crystal & symmetry & theory & remark & excess enthalpy over a mechanical mixture of Cmc21 Cd$_{2}$ZnSeTe$_{2}$ and Cmc21 Cd$_{2}$ZnSeS$_{2}$ [meV atom⁻¹] \\
\hline
Cd$_{2}$ZnSeTeS & Cc & r2SCAN+D4 & doubtful: it includes the strain energy of another functional's geometry & 7.825 \\